Simulation summary

* Br6CsLiZr in #163: r2SCAN+rVV10 field gradient's asymmetry (Zr) 0.00, quadrupole coupling size (Zr) 2.00 MHz, highest NQR line (Zr) 0.599 MHz, field gradient Vzz (Br) 13.4 ×10²¹ V/m², field gradient's asymmetry (Br) 0.23, quadrupole coupling size (Br) 99.9 MHz
* Al4CuPtSc2 in #38: r2SCAN elastic constant (C11) 161 GPa, elastic constant (C12) 103 GPa, elastic constant (C13) 65.8 GPa, elastic constant (C22) 221 GPa, elastic constant (C23) 52.3 GPa, elastic constant (C33) 224 GPa
* YCo3Si7 in R-3c: r2SCAN (remark: metallic, and in good metals electrons carry most of the heat) bulk over shear modulus 1.30, longitudinal sound speed 7.98 km/s, transverse sound speed 4.92 km/s, mean sound speed 5.43 km/s, Debye temperature 684 K, minimum lattice thermal conductivity 1.8 W/(m K)
* NaO6Pb2Rh in #146: r2SCAN formation energy -1.15 eV/atom
* Cu2F8GdLi in #97: r2SCAN+U site moments (Gd) 6.87 μB, site moments (Cu) -0.80 μB, site moments (F) -0.05 μB
* AlCu3 in #194: r2SCAN volume 12.1 Å³/atom
* Cl9PTe in #46: r2SCAN+rVV10 shifted to the HSE06 gap onset of direct absorption at 1 per μm 3.11 eV, computed onset above band gap 0.24 eV, onset of direct absorption at 10 per μm 3.24 eV, direct absorption at 589 nm 0.00 per μm, efficiency of an ideal solar cell 0.5 μm thick by direct absorption 3.5 %
* Ge3Pa in #221: r2SCAN states at Fermi level with spin-orbit coupling 0.65 per eV per atom